[HSE] monoclinic HfO2 (P21/c), La on Hf's site next to interstitial Li (remark: some electrons of La_Hf–Li_i(-2) may be the host's own; some electrons of Li_i(-1) may be the host's own): binding energy of the complex for Fermi level at the conduction band minimum (positive means attraction) = 0.01 eV
[HSE] SrCu(OH)4·H2O(100) slab (P2/c), terminated by a half-occupied layer of O, with H and H beneath, from the bulk band edges: ionisation energy = 6.15 eV
[DD-RSH-CAM] 4H-silicon carbide (P63mc), Ba incorporated on the Si sublattice, site 2a at 0 0 0: ZPL energy for electron capture by the 0 charge state = 1.72 eV, relaxation energy E_rel (electron capture, initial charge 0) = 0.38 eV, average phonon energy for electron capture in charge state 0 = 72 meV, lower bound on the Huang–Rhys factor S for electron capture in charge state 0 = 5.3, classical barrier height Eb for radiationless electron capture at defect charge 0 = 1.16 eV, peak photon energy emitted if electron capture by the 0 charge state is radiative = 1.33 eV
[r²SCAN with HSE06 band edges] BBaF2GaO3 (P63/m), H interstitial, in the growth that favours it most: formation energy ΔEf with the Fermi level at the center of the bandgap = 1.37 eV
[HSE] palladium diphosphide(110) slab (C2/c), Pd-terminated, with P beneath, from the bulk band edges: E_vac − E_CBM = 3.84 eV
[r²SCAN] Rh-Pd-In compound Rh3PdIn4 (R-3m), (10-11) slab, terminated by a half-occupied layer of Pd, with In beneath: outward displacement of the outermost Pd atoms relative to the slab centre = -0.35 Å
[r²SCAN with HSE06 band edges] CN2O2Sm2 (P-3m1), O interstitial (remark: 4f levels left out): (0/2-) charge transition level above the VBM = 1.96 eV, (0/2-) charge transition level below the CBM = 3.09 eV
[r²SCAN+rVV10] Cl4O2PuRb2(001) slab (C2/m), Rb-terminated, with O beneath, from the bulk band edges: ionisation energy = 6.36 eV
[r²SCAN] Pr-V-Al compound PrV2Al20 (Fd-3m), (110) slab, terminated by 1.5 Al (out of 5 Al), with a half-occupied layer of VAl, 2 Al, 3.5 Al (out of 5 Al) and PrVAl5 beneath: vacuum work function = 4.27 eV
[HSE] S4SeZn5(001) slab (I-4m2), terminated by a half-occupied layer of Zn, with S, Zn, S, Zn, S, Zn and Se beneath, from the bulk band edges: E_vac − E_CBM = 3.02 eV
[HSE] CsSbF4 (Pbam), (010) surface, ending in 2 F over half a plane of Sb and 2 F, from the bulk band edges: E_vac − E_CBM = 1.91 eV
[r²SCAN] famatinite Cu3S4Sb(102) slab (I-42m), S-terminated, with Cu3SbS2 beneath: half the trace of the surface stress tensor (tensile positive) = 0.5 N/m